Simulation summary

## MnKCO<sub>3</sub>F (space group P-6c2), neutral K-site vacancy, pure-element reservoirs, 42-atom supercell
HSE06 hybrid DFT results
remark: not the ground state; doubtful: it includes the strain energy of another functional's geometry
formation energy: 4.25 eV

## Al<sub>5</sub>RhLa (space group P4/mmm), neutral H at an interstitial site, pure-element reservoirs, 28-atom supercell
r²SCAN-L results
remark: doubtful: it includes the strain energy of another functional's geometry
formation energy: 0.03 eV

## AgBa<sub>8</sub>As<sub>5</sub> (space group I-4), neutral Ag antisite on the As site (site 2 of 2), pure-element reservoirs, 28-atom supercell
GGA-PBEsol results
formation energy: 2.80 eV

## Mo<sub>3</sub>NbAs<sub>6</sub> (space group Cm), neutral Nb antisite on the As site (site 6 of 6), pure-element reservoirs, 30-atom supercell
r2SCAN meta-GGA results
formation energy: 2.10 eV

## Cd2HgZnS4 (space group P1), neutral Hg vacancy, 32-atom cell, from the pure elements
AM05 results
remark: doubtful: it includes the strain energy of another functional's geometry
formation energy: 3.15 eV

## Al<sub>5</sub>GaAs<sub>4</sub>Sb<sub>2</sub> (space group P2), neutral Ga antisite on the As site (site 1 of 3), pure-element reservoirs, 24-atom supercell
r2SCAN meta-GGA results
remark: doubtful
formation energy: 2.48 eV

## ordered In<sub>0.6</sub>Al<sub>0.4</sub>As (space group C2/m), neutral As-site vacancy (site 1 of 3), pure-element reservoirs, 30-atom supercell
HSE06 hybrid DFT results
remark: doubtful: it includes the strain energy of another functional's geometry
formation energy: -0.25 eV

## Mo<sub>5</sub>W<sub>2</sub>Nb (space group I4/mmm), neutral Mo-site vacancy (next to 8 Mo), pure-element reservoirs, 32-atom supercell
r2SCAN meta-GGA results
formation energy: 3.93 eV